crystal  symmetry  case  theory  result
PdCoFe  I4mm  -  DFT-PBE  density of states within about 0.2 eV of the Fermi level 0.810 states/eV per atom; mean Fermi velocity 3.030 10⁵ m/s; spin polarisation near the Fermi level -65.29 %; largest spin moment on one atom 2.849 μB
WAs2  C2/m  on the lattice of NbAs2  DFT-PBEsol  density of states within about 0.2 eV of the Fermi level 0.446 states/eV per atom